Calculated properties

HSE06 run on L12 TiNi3 (Pm-3m, no. 221) finished: ΔEf = -0.42 eV/atom; vs observed: TiNi3 (hexagonal, P63/mmc): formation enthalpy -139.3 kJ/mol (298 K)
r2SCAN+D3(BJ)+SOC run on Zn2SeTe (I-42d) finished: ΔEf = -0.66 eV/atom
TPSS run on SrPdO3 (P63mc) finished: ΔEf = -1.46 eV/atom
LDA run on Cu1 Ga5 Sc3 (P-62m, no. 189) finished: ΔEf = -0.64 eV/atom